When orthorhombic LaFe₂H₇ in Pmma is calculated with r²SCAN, the V/N is 8.0 Å3/atom.
When monoclinic Mn₇Fe₂Sb₈ in Cm is calculated with r²SCAN, the D_calc is 7.02 g cm⁻³, the decomposition energy ΔEd (compound minus competing phases) is 69 meV/atom, the cohesive energy Ec is 3.20 eV/atom and the D(EF) is 0.49 per eV per atom.
When RbMnO2 in Pmmn is calculated with r2SCAN+U+rVV10, the calculated direct gap Eg^dir is 2.43 eV.
We ran HSE on cubic TiFeCoGa in F-43m and found that its calculated direct gap Eg^dir is 1.04 eV.
When rosiaite-type CaSb₂O₆ is calculated with diffusion Monte Carlo on cohesion (with LDA's fixed nodes), the atomisation energy per atom calculated with diffusion QMC is 4.83 eV/atom.
When orthorhombic V₅Be₂B₄ in Immm (without spin polarization) is calculated with r²SCAN, the bulk modulus B is 228 GPa.
When rhombohedral TlPF₆ in R-3m is calculated with r2SCAN0, the calculated energy gap is 8.22 eV.
We ran GGA-PBE on cubic CaC₂ in Pa-3 and found that its D_calc is 2.12 g cm⁻³, its decomposition energy ΔEd (compound minus competing phases) is 89 meV/atom and its cohesive energy Ec is 5.81 eV/atom. Experimentally, CaC2 (I4/mmm) has a density of 2.222 g/cm³.